Simulation summary

cubic boron monoarsenide (space group No. 216), Si interstitial (Si_{i}), charge +2, no free-carrier scattering, 1e20 defects/cm³ / PBEsol (partly with r2SCAN force constants) + T-matrix and Boltzmann transport (remark: the same calculation in r2SCAN missed its lab check on dopants that give free carriers; from a small supercell, whose images affect the defect strongly) / average phonon-defect relaxation rate 1/τ at 1.5 THz, force-constant change only 0.24 ns⁻¹ / average phonon-defect relaxation rate 1/τ at 2 THz, force-constant change only 0.86 ns⁻¹ / average phonon-defect relaxation rate 1/τ at 3 THz, force-constant change only 6.9 ns⁻¹ / average phonon-defect relaxation rate 1/τ at 4 THz, force-constant change only 62 ns⁻¹ / average phonon-defect relaxation rate 1/τ at 6 THz, force-constant change only 120 ns⁻¹ / average phonon-defect relaxation rate 1/τ at 8 THz, force-constant change only 76 ns⁻¹
zinc-blende GaAs (space group F-43m), Au on Ga's site, charge -2, no free-carrier scattering, 1e20 defects/cm³ / r2SCAN + T-matrix and Boltzmann transport (remark: this method missed its lab check on dopants that give free carriers; the defect's scattering is probably a little low) / average phonon-defect relaxation rate 1/τ at 0.5 THz, force-constant change only 0.020 ns⁻¹ / average phonon-defect relaxation rate 1/τ at 1 THz, force-constant change only 0.52 ns⁻¹ / average phonon-defect relaxation rate 1/τ at 1.5 THz, force-constant change only 27 ns⁻¹ / average phonon-defect relaxation rate 1/τ at 2 THz, force-constant change only 62 ns⁻¹ / average phonon-defect relaxation rate 1/τ at 3 THz, force-constant change only 57 ns⁻¹ / average phonon-defect relaxation rate 1/τ at 4 THz, force-constant change only 3.1 ns⁻¹
4H-carborundum, Ir-for-Si substitution (Ir_{Si}), 4H polytype, hexagonal (h) Si site, charge +1, no free-carrier scattering, 1e20 defects/cm³ / HSE06 (partly with r2SCAN force constants) + T-matrix and Boltzmann transport (remark: the same calculation in r2SCAN missed its lab check on dopants that give free carriers; the defect's scattering is probably a little low; from a small supercell, whose images affect the defect strongly) / average phonon-defect relaxation rate 1/τ at 2 THz, force-constant change only 0.043 ns⁻¹ / average phonon-defect relaxation rate 1/τ at 3 THz, force-constant change only 0.24 ns⁻¹ / average phonon-defect relaxation rate 1/τ at 4 THz, force-constant change only 0.87 ns⁻¹ / average phonon-defect relaxation rate 1/τ at 6 THz, force-constant change only 9.3 ns⁻¹ / average phonon-defect relaxation rate 1/τ at 8 THz, force-constant change only 100 ns⁻¹ / average phonon-defect relaxation rate 1/τ at 12 THz, force-constant change only 53 ns⁻¹
wurtzite ZnO (space group P63mc), Fe on Zn's site, charge +1, 5 unpaired electrons, no free-carrier scattering, 1e20 defects/cm³ / r2SCAN + T-matrix and Boltzmann transport (remark: this method missed its lab check on dopants that give free carriers; the defect's scattering is probably a little low; leaves out scattering by the defect's spin or reorientation) / average phonon-defect relaxation rate 1/τ at 1.5 THz, force-constant change only 0.26 ns⁻¹ / average phonon-defect relaxation rate 1/τ at 2 THz, force-constant change only 0.84 ns⁻¹ / average phonon-defect relaxation rate 1/τ at 3 THz, force-constant change only 8.3 ns⁻¹ / average phonon-defect relaxation rate 1/τ at 4 THz, force-constant change only 13 ns⁻¹
corundum-type gallia, Al-for-Ga substitution (Al_{Ga}), neutral, 1e20 defects/cm³ / HSE06 (partly with r2SCAN force constants) + T-matrix and Boltzmann transport (remark: the same calculation in r2SCAN missed its lab check) / average phonon-defect relaxation rate 1/τ at 1.5 THz, force-constant change only 0.028 ns⁻¹ / average phonon-defect relaxation rate 1/τ at 2 THz, force-constant change only 0.13 ns⁻¹ / average phonon-defect relaxation rate 1/τ at 3 THz, force-constant change only 1.5 ns⁻¹ / average phonon-defect relaxation rate 1/τ at 4 THz, force-constant change only 7.4 ns⁻¹ / average phonon-defect relaxation rate 1/τ at 6 THz, force-constant change only 5.3 ns⁻¹ / average phonon-defect relaxation rate 1/τ at 8 THz, force-constant change only 7.3 ns⁻¹
cubic diamond (carbon), S on a lattice site (S_{C}), charge +1, 1 unpaired electron, no free-carrier scattering, 1e20 defects/cm³ / PBEsol (partly with r2SCAN force constants) + T-matrix and Boltzmann transport (remark: the same calculation in r2SCAN missed its lab check on dopants that give free carriers; leaves out scattering by the defect's spin or reorientation; from a small supercell, whose images affect the defect strongly; the force constants are rough) / average phonon-defect relaxation rate 1/τ at 4 THz, force-constant change only 1.3 ns⁻¹ / average phonon-defect relaxation rate 1/τ at 6 THz, force-constant change only 8.2 ns⁻¹ / average phonon-defect relaxation rate 1/τ at 8 THz, force-constant change only 41 ns⁻¹ / average phonon-defect relaxation rate 1/τ at 12 THz, force-constant change only 260 ns⁻¹ / average phonon-defect relaxation rate 1/τ at 16 THz, force-constant change only 140 ns⁻¹ / average phonon-defect relaxation rate 1/τ at 24 THz, force-constant change only 77 ns⁻¹
zinc-blende GeSi (space group No. 216), Mn-for-Si substitution (Mn_{Si}), ordered model, neutral, 3 unpaired electrons, 1e20 defects/cm³ / PBEsol (partly with r2SCAN force constants) + T-matrix and Boltzmann transport (remark: the same calculation in r2SCAN missed its lab check; leaves out scattering by the defect's spin or reorientation; rough, as its electronic state depends on the k-points; the real, disordered material conducts heat much less well) / average phonon-defect relaxation rate 1/τ at 0.5 THz, force-constant change only 0.43 ns⁻¹ / average phonon-defect relaxation rate 1/τ at 1 THz, force-constant change only 16 ns⁻¹ / average phonon-defect relaxation rate 1/τ at 1.5 THz, force-constant change only 370 ns⁻¹ / average phonon-defect relaxation rate 1/τ at 2 THz, force-constant change only 120 ns⁻¹ / average phonon-defect relaxation rate 1/τ at 3 THz, force-constant change only 88 ns⁻¹ / average phonon-defect relaxation rate 1/τ at 4 THz, force-constant change only 88 ns⁻¹
α-aluminium oxide (space group No. 167), Mo-for-Al substitution (Mo_{Al}), charge +3, no free-carrier scattering, 1e20 defects/cm³ / HSE06 (partly with r2SCAN force constants) + T-matrix and Boltzmann transport (remark: the same calculation in r2SCAN missed its lab check on dopants that give free carriers; the defect's scattering is probably a little low) / average phonon-defect relaxation rate 1/τ at 2 THz, force-constant change only 1.6 ns⁻¹ / average phonon-defect relaxation rate 1/τ at 3 THz, force-constant change only 9.9 ns⁻¹ / average phonon-defect relaxation rate 1/τ at 4 THz, force-constant change only 44 ns⁻¹ / average phonon-defect relaxation rate 1/τ at 6 THz, force-constant change only 230 ns⁻¹ / average phonon-defect relaxation rate 1/τ at 8 THz, force-constant change only 210 ns⁻¹ / average phonon-defect relaxation rate 1/τ at 12 THz, force-constant change only 190 ns⁻¹
cubic indium sesquioxide, Pt-for-In substitution (Pt_{In}), S6-symmetric In site, charge +1, no free-carrier scattering, 1e20 defects/cm³ / HSE06 (partly with r2SCAN force constants) + T-matrix and Boltzmann transport (remark: the same calculation in r2SCAN missed its lab check on dopants that give free carriers; the defect's scattering is probably a little low) / average phonon-defect relaxation rate 1/τ at 0.5 THz, force-constant change only 0.016 ns⁻¹ / average phonon-defect relaxation rate 1/τ at 1 THz, force-constant change only 0.22 ns⁻¹ / average phonon-defect relaxation rate 1/τ at 1.5 THz, force-constant change only 0.97 ns⁻¹ / average phonon-defect relaxation rate 1/τ at 2 THz, force-constant change only 2.9 ns⁻¹ / average phonon-defect relaxation rate 1/τ at 3 THz, force-constant change only 20 ns⁻¹ / average phonon-defect relaxation rate 1/τ at 4 THz, force-constant change only 33 ns⁻¹